Al3Sc (Pm-3m), Ru on Sc's site / RPBE (remark: not checked against measurements) / formation energy relative to the most stable Ru site in the extreme Al-rich limit, where a native defect has zero formation energy: 0.00 eV / formation energy relative to the most stable Ru site in the extreme Sc-rich limit, where a native defect has zero formation energy: 2.60 eV / ΔEf relative to the most stable Ru site (midpoint chemical potentials): 1.11 eV
a-In–Ga–Zn–O with cation ratio In:Ga:Zn = 4:2:3, O atom (bonded to 1 Ga and 2 Zn at 1.83 to 1.92 Å), defect-free, melt-quenched sample 6 / LAK on r2SCAN geometries (remark: such values missed their lab check; a learned potential made the glass) / NQCC C_Q for ¹⁷O: 3.27 MHz
zinc-blende SiC (3C, F-43m) containing 7.6×10²⁰ As atoms/cm³ in place of 1.56% of the C atoms, neutral dopants on a regular lattice, r2SCAN cell of the dopant-free crystal, SOC off / TASK on r2SCAN geometries (remark: not checked against measurements) / Fermi level relative to the conduction band minimum of the undoped host at the same electron concentration with a jellium background: 0.451 eV
amorphous HfO2 with 6.7 OH per nm², reaction [C4H10O3P]H* + HfCp(NMe2)3 → [C4H10O3P]Hf(C5H5)(NMe2)2* + HNMe2 (HfCp(NMe2)3 = (cyclopentadienyl)tris(dimethylamido)hafnium) at a full inhibitor layer of butylphosphonic acid (bound by BuPO3H2 + OH* → PC4H10O3* + H2O; 3.3 per nm²), 1.19 nm² cell, gas at 10 Pa / transition-state theory on HSE06-D3(BJ)//r2SCAN+rVV10 (remark: not checked against measurements; from a constrained structure, not a true saddle; one patch of a glass that a learned potential made; the top may be a constrained point on the way into the layer; with estimated vibrations) / log10 of net reaction events per site per second at 150 °C, disregarding competing reactions: 0.3 / log10 of net reaction events per site per second at 250 °C, disregarding competing reactions: -1.2 / log10 of net reaction events per site per second at 350 °C, disregarding competing reactions: -2.1
rutile SnO2 (P42/mnm), F on O's site next to a vacancy of Sn, in its lowest form at each charge / DFT-HSE06 (remark: the supercell may bias an open shell's anisotropy; not checked against measurements) / CTL (-2/-3) referenced to the valence band edge, cell volume changed hydrostatically by -1.5%: 2.161 eV / CTL (-2/-3) referenced to the valence band edge, cell volume changed hydrostatically by +1.5%: 2.117 eV / ε(-2/-3) − E_VBM at -2% biaxial (001) strain: 2.154 eV / ε(-2/-3) − E_VBM at +2% biaxial (001) strain: 2.133 eV / thermodynamic transition level (-2/-3) relative to the valence band maximum, uniaxial stress along [100] giving -1% strain, energetically preferred orientation: 2.153 eV / thermodynamic transition level (-2/-3) relative to the valence band maximum, uniaxial stress along [100] giving +1% strain, energetically preferred orientation: 2.148 eV
gas-phase reaction MgCp2 + H2O → MgCp(OH) + CpH / PBE0-D3(BJ) / imaginary frequency of the transition state (absolute value): 635 cm^-1 / breaking O-H bond length in the transition state: 1.441 Å / breaking Mg-C bond length in the transition state: 3.169 Å / C-H distance of the forming bond at the TS: 1.255 Å / Mg-O distance of the forming bond at the TS: 1.898 Å
CH3C(CH)OH adsorbed on the Co/Si-terminated CoSi2(110) surface / optB88-vdW//rev-vdW-DF2 (remark: the same calculation in rev-vdW-DF2 missed its lab check) / formation energy relative to CH4(g), H2O(g) and H2(g): 2.46 eV
amorphous ternary oxide containing indium and zinc in a mole ratio of 2 to 1, In atom (bonded to 6 O; 3.78 Å from the defect) at interstitial H (charge -1; as a hydroxyl; nearest metals Zn at 2.5 Å, Zn at 2.6 Å, In at 2.6 Å, In at 2.6 Å and In at 2.8 Å) / LAK on r2SCAN geometries (remark: such values missed their lab check, which had only other elements; a learned potential made the glass; it may ionize in a larger cell; metals trap two of the electrons, and in HSE06 such forms are almost never as stable as charge +1; includes a lasting rearrangement of the glass) / ¹¹⁵In NQCC (C_Q): -182 MHz
interstitial C at the interfaces of SiO2 with both polar surfaces of 4H-SiC, 1.0 Å into the amorphous SiO2 from interface 1, the Si face, (0001), of 4H-SiC against SiO2, bonded to 1 H + 1 O + 1 Si at charge +2, bonded to 1 O + 3 Si at charge -2 / DFT-r2SCAN (remark: one site in one model; a metastable level in HSE06; the defect moves or rebonds away from this site; the same calculation in HSE06 missed its lab check) / thermodynamic transition level ε(+2/+1) relative to the 4H-SiC valence band maximum: 0.11 eV
the aqueous cleavage of the Si-C bond of Si(OH)3-CH3 (a cluster model of a low-k organosilicate) by two HF, 3 further explicit waters, etchant at 1 mol/L, its parts already together, associative path / ωB97M-V/SMD//B3LYP-D4 (remark: this method missed its lab check; the change with temperature is unreliable) / activation free energy at 80 °C (largest rise from the reactants or any earlier minimum): 179.5 kJ mol⁻¹ / log10(k_Eyring/s⁻¹) per bond at 80 °C with 1 mol/L pre-associated etchant: -13.7
pristine Cu(111), reaction SiH3(NiPr2) → C6H16NSi* + H* (by C-H scission; SiH3(NiPr2) = (diisopropylamino)silane) at a full inhibitor layer of butanethiol (bound by BuSH → C4H9S* + ½ H2; 6.1 per nm²), less one molecule per cell,, in-plane cell area 1.48 nm², pressure of the gas 10 Pa / transition-state theory on rev-vdW-DF2//r2SCAN+rVV10 (remark: not checked against measurements; a by-product's leaving isn't counted; assumes that the H is carried off; other bonds change too; with estimated vibrations) / log10 of net reaction events per site per second at 150 °C, disregarding competing reactions: -30.2 / log10 of net reaction events per site per second at 250 °C, disregarding competing reactions: -24.7 / log10 of net reaction events per site per second at 350 °C, disregarding competing reactions: -20.9
isolated neutral Mg–Pt diatomic system, head-on approach along the lowest potential curve found, at the stated c.m. energy / scalar-relativistic LDA (remark: not checked against measurements; lacks spin-orbit coupling, which matters here) / distance of closest approach at 1 eV: 1.712 Å / distance of closest approach at 3 eV: 1.637 Å / distance of closest approach at 10 eV: 1.476 Å / distance of closest approach at 30 eV: 1.270 Å / distance of closest approach at 100 eV: 1.015 Å
InGaZnO4 (P2/m), Se on O's site, with its cations ordered, on the O site with 1 Ga + 3 In neighbours at a mean 2.15 Å, net spin 1 μB at charge +1 and 0 μB at charge 0, in a metastable form at charge +1 / DFT-r2SCAN (remark: one charge is never the lowest (negative U); such energies were too low in their lab check) / vertical optical emission energy, conduction band to defect, charge +1 before capture: 1.03 eV / vertical photoionization energy for hole emission from charge state +1: 0.76 eV
the reaction Al(N(CH3)2)2(EtCp)* → Al(N(CH3)2)(EtCp)* + N(CH3)2* on Al/Co-terminated CoAl(110) / rev-vdW-DF2 (remark: this method missed its lab check) / activation barrier relative to the adsorbed reactant: 0.94 eV / apparent activation barrier, referenced to the gas-phase reactant: -2.46 eV
wurtzite AlN with Y on 16.7% of the cation sites, with the dopants confined to every second basal plane, stress-free, Al40Y8N48 cell / DFT-HSE06 (remark: the same calculation in r2SCAN+rVV10 missed its lab check) / electromechanical coupling factor kt²: 8.9 %
cubic Au (gold) (Fm-3m), C_i / RPBE + defect scattering theory / Δρ0/c in the dilute limit: 8.75 μΩ cm per at.%
m-zirconia, La_Zr, charge +1, spin 1, about C1 symmetry, nucleus: O with 2 Zr at 2.05 to 2.24 Å, 1 O at 2.29 Å and 1 La at 2.36 Å, with the most spin, mean of 2 alike / DFT-HSE06 (remark: a lower, rearranged state exists) / ¹⁷O hyperfine coupling (Axx + Ayy + Azz)/3: -30.3 MHz / ¹⁷O axial hyperfine parameter b with A∥ = a + 2b: -40.2 MHz / quadrupolar coupling constant χ of oxygen-17: -8.56 MHz / η_EFG: 0.18 / spin density integrated over the atom's Voronoi cell: 0.501 electrons / s-orbital spin population in the atom's PAW sphere: 0.011 electrons
the second transition state in the aqueous cleavage of the Si-Si bond of Si(AsH2)(SiH3)(OH)-SiH3 (a cluster model of silicon with arsenic) by HF, 3 further explicit waters, etchant at 1 mol/L, associative path; at this point: Si-Si breaks and 2 H transfers / ωB97M-V/SMD//B3LYP-D4 / WBI of the Si–Si bond to the leaving group: 0.14 / intrinsic atomic orbital (IAO) charge on the Si center: 1.15 e / IAO charge q(Si) of the leaving atom: -0.25 e
interstitial O near the interface of amorphous SiO2 on amorphous InGaZnO4, 1.1 Å into the amorphous InGaZnO4 from interface 2, bonded to 3 In at charge +2, bonded to 1 Ga + 2 Zn at charge -2 / HISS (remark: one site in one model; a metastable level in HSE06; not converged with the cell's size; the same calculation in HSE06 missed its lab check) / defect level (-1/-2) above EV of a-InGaZnO4: 2.22 eV
β-Ga2O3:I (C2/m) with [I] = 1.6×10²¹ cm⁻³ (2.78% of the O sites), periodic array of neutral dopants, site beside 3 Ga (1 of them tetrahedral), at the undoped r2SCAN lattice, no spin-orbit coupling / LAK on r2SCAN geometries (remark: the same calculation in HSE06 missed its lab check; forms that distort the whole host were lower) / BM shift (undoped host, RBA, same electron density n): 1.350 eV / rigid-band electron optical effective mass of the undoped host at equal carrier density: 0.483 m₀ / unscreened plasma frequency ħω_p (rigid-band model of the undoped host, same electron density): 2.13 eV
N (interstitial) at the CoSi2(111)∥Ru(0001) coincidence interface (CoSi2 termination: Si), A = 0.86 nm² per solute, coincidence lattice of 7:13 surface meshes, azimuthal rotation 5.2°, Ru strained by 2% and 2% / RPBE (remark: not checked against measurements; an idealized interface, with no sites tried inside the Ru) / E_seg,min (bulk interstitial reference in CoSi2, negative = bound): -0.79 eV
Cl at the Rh(111)/N-terminated wurtzite AlN(000-1) coincidence interface, solute coverage 1 atom per 0.75 nm², 4:3 coincidence cell, 30° rotation, AlN strained -0.1% and -0.1% / DFT-PBEsol (remark: the same calculation in r2SCAN missed its lab check; an idealized interface, with no sites tried inside the AlN; includes a transfer of charge that parted faces wouldn't have) / free-surface minus interface segregation energy per solute atom (Rice-Wang, negative = embrittling), with the solute on the AlN fracture surface: -2.57 eV
pristine W(110), reaction [C8H18O3P]H* + HfCp(NMe2)3 → [C8H18O3P]Hf(C5H5)(NMe2)2* + HNMe2 (HfCp(NMe2)3 = (cyclopentadienyl)tris(dimethylamido)hafnium) at a full inhibitor layer of octylphosphonic acid (bound by OctPO3H2 → PC8H18O3* + ½ H2; 5.4 per nm²), in-plane cell area 1.48 nm², pressure of the gas 10 Pa / transition-state theory on optB88-vdW//r2SCAN+rVV10 (remark: not checked against measurements; from a constrained structure, not a true saddle; the final products' energy is unknown; with estimated vibrations) / log10 of net reaction events per site per second at 150 °C, disregarding competing reactions: -114.6 / log10 of net reaction events per site per second at 250 °C, disregarding competing reactions: -94.0 / log10 of net reaction events per site per second at 350 °C, disregarding competing reactions: -80.1
As-doped oxide etching by HF(aq) (cluster SiF3-OAs(OH)2, Si-O bond broken), 1 M etchant, 3 more waters treated explicitly, associative channel / LC-ωPBE-D3(BJ)/SMD//B3LYP-D4 (remark: this method missed its lab check) / Gibbs energy change ΔG for forming the prereaction complex from the separated reactants at 25 °C: 20.7 kJ mol⁻¹ / Gibbs free energy of the first transition state (Si-F bond formation and H transfer) relative to the separated reactants at 25 °C: 45.4 kJ mol⁻¹ / ΔG for forming the first intermediate, an adduct, from the separate reactants at 25 °C: -6.4 kJ mol⁻¹ / Gibbs free energy of TS2 (Si–O bond formation) relative to the separated reactants at 25 °C: 27.3 kJ mol⁻¹ / Gibbs energy ΔG of the 2nd intermediate (addition complex) relative to the infinitely separated reactants at 25 °C: 9.9 kJ mol⁻¹ / G_rel of the 3rd intermediate (adduct, T = 25 °C, zero at isolated reactants): -5.9 kJ mol⁻¹